Formula  Symmetry  Functional  Result
Cr4Zr2Ge3C3  C2/c, no. 15  r²SCAN  first-neighbor distance r(Cr–C) 2.02 Å; first-neighbor distance r(Zr–C) 2.26 Å; first-neighbor distance r(Cr–Ge) 2.65 Å
Ti2MnRu  Fm-3m  r²SCAN  first-neighbor distance r(Ti–Mn) 2.63 Å; first-neighbor distance r(Ti–Ru) 2.63 Å
palladium germanide Pd5Ge2  C2/c, no. 15  r²SCAN  first-neighbor distance r(Pd–Ge) 2.43 Å
CaMg3Cu intermetallic  Cmmm, no. 65  r²SCAN  first-neighbor distance r(Mg–Cu) 2.66 Å; first-neighbor distance r(Ca–Cu) 3.08 Å
palladium copper silicide PdCu5Si2  Immm, no. 71  r²SCAN  first-neighbor distance r(Cu–Si) 2.39 Å; first-neighbor distance r(Pd–Si) 2.56 Å
C14H20CoN10O8  P-1, no. 2  r2SCAN+rVV10  first-neighbor distance r(O–H) 0.98 Å; first-neighbor distance r(N–H) 1.01 Å; first-neighbor distance r(C–H) 1.08 Å; first-neighbor distance r(C–O) 1.25 Å; first-neighbor distance r(C–N) 1.31 Å; first-neighbor distance r(Co–O) 2.05 Å
Y2CrAgC  P4/mmm  r²SCAN  first-neighbor distance r(Cr–C) 1.95 Å; first-neighbor distance r(Y–C) 2.51 Å; first-neighbor distance r(Y–Ag) 3.18 Å
MgIn3Ga intermetallic  P-1, no. 2  r²SCAN  first-neighbor distance r(In–Ga) 2.89 Å; first-neighbor distance r(Mg–Ga) 2.94 Å; shortest In–In distance 3.04 Å